## BiCsLiTl [R3m, #160]
BEEF-vdW results
hole effective mass (harmonic mean over directions): 0.385 m₀